{"formula": "AlH3(N(CH3)3) adsorbed on Al/Sc-terminated Al3Sc(111) precovered with 7.7 Br per nm²", "case": "1.16 nm² cell", "xc": "r2SCAN+rVV10//rev-vdW-DF2", "remark": "a rough estimate, and no saddle; the path's top lies elsewhere", "energy to press the molecule through the layer, relative to the gas [eV]": 0.22}
{"formula": "H2/Si-terminated TaSi2(10-12) with an Cl precoverage of 5.2 nm⁻²", "case": "1.53 nm² cell", "xc": "r2SCAN+rVV10//rev-vdW-DF2", "remark": "a rough estimate, and no saddle", "energy to press the molecule through the layer, relative to the gas [eV]": 0.19}